{"compound": "trilithium heptaphosphide", "space_group": "#19", "method": "r2SCAN meta-GGA", "elastic constant C44 [GPa]": 12.9, "elastic constant C55 [GPa]": 12.3, "elastic constant C66 [GPa]": 18.3}
{"compound": "RbCO2N5", "space_group": "Cc", "method": "r2SCAN meta-GGA", "elastic constant C46 [GPa]": 3.8}
{"compound": "Mn6O7F5", "space_group": "#8", "method": "r²SCAN+U and HSE06", "elastic constant C46 [GPa]": 34.3}
{"compound": "ordered Cd0.8Zn0.2O", "space_group": "#79", "method": "r2SCAN meta-GGA", "elastic constant C16 [GPa]": 4.2}
{"compound": "Cd4OS3", "space_group": "Pmn21", "method": "r2SCAN meta-GGA", "elastic constant C11 [GPa]": 92.7, "elastic constant C12 [GPa]": 60.9, "elastic constant C13 [GPa]": 54.6, "elastic constant C22 [GPa]": 93.4, "elastic constant C23 [GPa]": 54.8, "elastic constant C33 [GPa]": 101}
{"compound": "YBiSe3", "space_group": "#160", "method": "r²SCAN+rVV10 and r²SCAN", "elastic constant C11 [GPa]": 85.4, "elastic constant C12 [GPa]": 24.4, "elastic constant C13 [GPa]": 16.7, "elastic constant C33 [GPa]": 43.4, "elastic constant C44 [GPa]": 14.9, "elastic constant C14 [GPa]": -6.3}
{"compound": "CaVSi2O7", "space_group": "#5", "method": "r²SCAN+U and HSE06", "elastic constant C11 [GPa]": 318, "elastic constant C12 [GPa]": 104, "elastic constant C13 [GPa]": 120, "elastic constant C22 [GPa]": 207, "elastic constant C23 [GPa]": 124, "elastic constant C33 [GPa]": 251}
{"compound": "SrAg2SiSe4", "space_group": "I222", "method": "r²SCAN+rVV10 and r²SCAN", "elastic constant C44 [GPa]": 18.4, "elastic constant C55 [GPa]": 18.5, "elastic constant C66 [GPa]": 20.0}
{"compound": "SrSi7N10", "space_group": "#7", "method": "r2SCAN meta-GGA", "elastic constant C46 [GPa]": -10.0}
{"compound": "Mg3Si9B36C", "space_group": "R3m", "method": "r2SCAN meta-GGA", "elastic constant C11 [GPa]": 386, "elastic constant C12 [GPa]": 85.4, "elastic constant C13 [GPa]": 59.8, "elastic constant C33 [GPa]": 348, "elastic constant C44 [GPa]": 102, "elastic constant C14 [GPa]": -15.0}
{"compound": "Ge2O3(SO4)", "space_group": "#31", "method": "r²SCAN+rVV10 and r²SCAN", "elastic constant C11 [GPa]": 126, "elastic constant C12 [GPa]": 8.0, "elastic constant C13 [GPa]": 51.4, "elastic constant C22 [GPa]": 14.1, "elastic constant C23 [GPa]": 7.5, "elastic constant C33 [GPa]": 62.7}
{"compound": "Y6Al2SiS14", "space_group": "#143", "method": "r2SCAN meta-GGA", "elastic constant C11 [GPa]": 124, "elastic constant C12 [GPa]": 38.7, "elastic constant C13 [GPa]": 55.2, "elastic constant C33 [GPa]": 72.7, "elastic constant C44 [GPa]": 40.8, "elastic constant C14 [GPa]": 4.1}
{"compound": "AuSiAs", "space_group": "#5", "method": "r2SCAN meta-GGA", "elastic constant C11 [GPa]": 92.2, "elastic constant C12 [GPa]": 58.5, "elastic constant C13 [GPa]": 76.3, "elastic constant C22 [GPa]": 233, "elastic constant C23 [GPa]": 72.0, "elastic constant C33 [GPa]": 169}
{"compound": "HfNb(PO4)3", "space_group": "#161", "method": "r2SCAN meta-GGA", "elastic constant C11 [GPa]": 218, "elastic constant C12 [GPa]": 110, "elastic constant C13 [GPa]": 90.5, "elastic constant C33 [GPa]": 79.7, "elastic constant C44 [GPa]": 55.2, "elastic constant C14 [GPa]": -13.9}
{"compound": "AgGaGeO4", "space_group": "#82", "method": "r2SCAN meta-GGA", "elastic constant C11 [GPa]": 111, "elastic constant C12 [GPa]": 60.5, "elastic constant C13 [GPa]": 65.9, "elastic constant C33 [GPa]": 82.9, "elastic constant C44 [GPa]": 25.0, "elastic constant C66 [GPa]": 26.4}
{"compound": "ZnGaAlTe4", "space_group": "#82", "method": "r²SCAN+rVV10 and r²SCAN", "elastic constant C11 [GPa]": 55.1, "elastic constant C12 [GPa]": 25.5, "elastic constant C13 [GPa]": 29.0, "elastic constant C33 [GPa]": 58.6, "elastic constant C44 [GPa]": 31.3, "elastic constant C66 [GPa]": 29.8}